Simulation summary

Compound, Symmetry, Case, Method, Remark, Electronic density of states near the Fermi level (within about 0.4 eV) [states/eV per atom]
SrCu3, C2/m, -, HSEsol, -, 0.357
Ga4AlN2P3, "R3m, rhombohedral", "Pb on the Ga site (PbGa) (site 3 of 4), 1 of 12 replaced", GGA-PBEsol, doubtful: it relaxed to a cell whose proportions differ from the given one's by over 8%, 0.177
CaPd3Au2, "P6/mmm, hexagonal", "Sr on the Ca site (SrCa), 1 of 6 replaced", HSE, -, 0.342
Zr5In3, "P63/mcm, hexagonal", -, MS0, -, 1.001